rutile magnesium difluoride; r²SCAN; density 3.18 g/cm³; E_hull (compound itself excluded from the hull) -3803 meV per atom; cohesive energy 4.99 eV atom⁻¹; vs experimental value: density 3.148 g/cm³ (sellaite, artificial material), cohesive energy 4.91 eV per atom (heats of formation)